{"compound": "orthorhombic CoRu₂O₆", "space_group": "Cmmm", "method": "HSE06 hybrid DFT", "calculated least direct gap [eV]": 0.94}
{"compound": "orthorhombic Sr₂AuPaS₅", "space_group": "Cmc2₁", "method": "r2SCAN+rVV10", "calculated least direct gap [eV]": 0.55, "calculated band gap with spin-orbit coupling [eV]": 0.20}